orthorhombic InSn [Cmme] (P = 1 GPa) was studied in r2SCAN meta-GGA, where its mean density of states in a window of roughly ±0.2 eV centred on EF equals 0.440 states/eV per atom and its mean magnitude of the group velocity on the Fermi surface equals 11.12 10⁵ m/s. rhombohedral Cd3In [R-3m] was studied in LAK, where its mean density of states in a window of roughly ±0.2 eV centred on EF equals 0.359 states/eV per atom and its mean magnitude of the group velocity on the Fermi surface equals 9.728 10⁵ m/s. Experimentally, ZrN (Fm-3m) has a shear modulus of 157 GPa (cubic rocksalt), a Young's modulus of 510 GPa (fcc), a C12 of 88 GPa (rock salt) and a C44 of 138 GPa (rock salt). rocksalt ZrN was studied in DFT (PBEsol), where its mean density of states in a window of roughly ±0.2 eV centred on EF equals 0.326 states/eV per atom, its mean magnitude of the group velocity on the Fermi surface equals 10.37 10⁵ m/s, its G_Hill equals 161.9 GPa, its Hill Young's modulus EH equals 404.9 GPa, its elastic stiffness coefficient c12 equals 110.1 GPa and its elastic stiffness coefficient c44 equals 124.0 GPa. Within DFT-LDA, hexagonal CrPCl [P-6m2] (P = 4 GPa) is found to have a mean density of states in a window of roughly ±0.2 eV centred on EF of 0.839 states/eV per atom, a spin polarization near the Fermi level of 47.79 % and a largest single-site spin moment (m_max) of 3.621 μ_B. Within DFT (PBE), LaCoPtSi2 [I-4m2] (on the lattice of LaCoCuSi2) is found to have a mean density of states in a window of roughly ±0.2 eV centred on EF of 0.533 states/eV per atom, a spin polarization near the Fermi level of 9.31 % and a largest single-site spin moment (m_max) of 0.867 μ_B. tetragonal In5N3As2 [I-4m2] was studied in SCAN, where its mean density of states in a window of roughly ±0.2 eV centred on EF equals 0.093 states/eV per atom. Within DFT (PBE), a sheet of WHfS4 is found to have a mean density of states in a window of roughly ±0.2 eV centred on EF of 0.546 states/eV per atom. A sheet of SnMoSe4 (uniaxial strain εyy = +2.4%, y in-plane and ⊥ shortest lattice vector) was studied in DFT (PBE), where its mean density of states in a window of roughly ±0.2 eV centred on EF equals 0.338 states/eV per atom and its σ2D (uniaxial, tensile positive) equals 1.186 N/m. monoclinic CoAl [C2/m] ((010) in-plane biaxial strain of -2%) was studied in DFT (PBE), where its mean density of states in a window of roughly ±0.2 eV centred on EF equals 0.675 states/eV per atom, its spin polarization near the Fermi level equals -21.44 %, its largest single-site spin moment (m_max) equals 0.557 μ_B, its strain energy equals 10.09 meV atom⁻¹ and its avg. in-plane stress (+ = tension) equals -6.804 GPa. Within DFT (PBEsol), tetragonal PbSnO2Se [P4/mmm] is found to have a mean density of states in a window of roughly ±0.2 eV centred on EF of 0.082 states/eV per atom. Within DFT (PBEsol), a sheet of NbWS2Se2 is found to have a mean density of states in a window of roughly ±0.2 eV centred on EF of 0.530 states/eV per atom. Within LDA (VWN), hexagonal GaBNSb [P-6m2] (remark: doubtful) is found to have a mean density of states in a window of roughly ±0.2 eV centred on EF of 0.022 states/eV per atom. Within DFT (PBE), cubic Pt3Fe [Pm-3m] (fixed Ni3Fe cell) is found to have a mean density of states in a window of roughly ±0.2 eV centred on EF of 1.076 states/eV per atom, a mean magnitude of the group velocity on the Fermi surface of 3.803 10⁵ m/s, a spin polarization near the Fermi level of -33.48 %, a G_Hill of 272.8 GPa, a Hill Young's modulus EH of 735.6 GPa and an elastic stiffness coefficient c11 of 1031 GPa. Within DFT (PBEsol), SrVSb2 [I4/mmm] (+1% biaxial strain in the (110) plane, other dimensions held) is found to have a mean density of states in a window of roughly ±0.2 eV centred on EF of 0.669 states/eV per atom, a largest single-site spin moment (m_max) of 1.344 μ_B, a strain energy of 1.710 meV atom⁻¹ and an avg. in-plane stress (+ = tension) of 1.080 GPa. fluorite-type SnO2 [Fm-3m] was studied in DFT (PBE), where its mean density of states in a window of roughly ±0.2 eV centred on EF equals 0.028 states/eV per atom. TiNbRu4Al2 [Pmm2] was studied in DFT (PBEsol), where its mean density of states in a window of roughly ±0.2 eV centred on EF equals 0.710 states/eV per atom. Within DFT (PBE), Ba2PVO6 [P4/mmm] is found to have a mean density of states in a window of roughly ±0.2 eV centred on EF of 0.219 states/eV per atom, a spin polarization near the Fermi level of 68.76 % and a largest single-site spin moment (m_max) of 1.256 μ_B. Within DFT (PBE), HfPtSe2Te2 [P2/m] (at 4 GPa) is found to have a mean density of states in a window of roughly ±0.2 eV centred on EF of 0.289 states/eV per atom. Within r2SCAN meta-GGA, orthorhombic InBAsSb [Pmm2] (P = 1.5 GPa) is found to have a mean density of states in a window of roughly ±0.2 eV centred on EF of 0.366 states/eV per atom and a mean magnitude of the group velocity on the Fermi surface of 7.315 10⁵ m/s. rhombohedral TiNbAl2 [R-3m] was studied in DFT (PBE), where its mean density of states in a window of roughly ±0.2 eV centred on EF equals 0.939 states/eV per atom, its mean magnitude of the group velocity on the Fermi surface equals 2.876 10⁵ m/s, its direction-averaged Drude plasma frequency equals 4.102 eV, its in-plane Drude plasma frequency equals 4.205 eV, its Drude plasma energy ħω_p along the c axis equals 3.888 eV and its ρ0λ averaged over transport directions equals 10.57 10⁻¹⁶ Ω m². monoclinic Sr2NbSnO6 [C2/m] was studied in RPBE, where its mean density of states in a window of roughly ±0.2 eV centred on EF equals 0.183 states/eV per atom. tetragonal InLiSe [P4/mmm] was studied in DFT-LDA, where its mean density of states in a window of roughly ±0.2 eV centred on EF equals 0.343 states/eV per atom and its mean magnitude of the group velocity on the Fermi surface equals 7.224 10⁵ m/s. Within DFT-LDA, monoclinic RuCo3 [C2/m] is found to have a mean density of states in a window of roughly ±0.2 eV centred on EF of 1.643 states/eV per atom, a mean magnitude of the group velocity on the Fermi surface of 2.493 10⁵ m/s, a spin polarization near the Fermi level of -9.69 % and a largest single-site spin moment (m_max) of 1.026 μ_B. hexagonal YFeO3 [P6_3/mmc] ((0001) in-plane biaxial strain of +3%) was studied in DFT (PBEsol) (remark: not the ground state), where its mean density of states in a window of roughly ±0.2 eV centred on EF equals 0.475 states/eV per atom, its spin polarization near the Fermi level equals 21.08 %, its largest single-site spin moment (m_max) equals 3.035 μ_B, its strain energy equals 10.28 meV atom⁻¹ and its avg. in-plane stress (+ = tension) equals 4.532 GPa.